| formula | symmetry | theory | result |
|---|---|---|---|
| Ba3 Ca1 Zn2 | P4mm, tetragonal | r2SCAN+rVV10 | volumetric mass density 4.13 g/cc; energy relative to competing phases 26 meV per atom; cohesive energy E_c 2.17 eV atom⁻¹; density of states at the Fermi energy 0.92 per eV per atom |
| Td-TaIrTe4 | - | r2SCAN+D4 | volumetric mass density 9.04 g/cc; energy relative to competing phases -35 meV per atom; density of states at the Fermi energy 0.15 per eV per atom |
| Ag1 Pd3 S4 | P42/m, tetragonal | r2SCAN+rVV10 | volumetric mass density 6.38 g/cc; energy relative to competing phases 23 meV per atom; cohesive energy E_c 3.94 eV atom⁻¹; density of states at the Fermi energy 0.27 per eV per atom |
| O4 Pb1 Zr1 | P2/c, monoclinic | r2SCAN+rVV10 | volumetric mass density 7.72 g/cc; energy relative to competing phases 39 meV per atom; cohesive energy E_c 5.79 eV atom⁻¹ |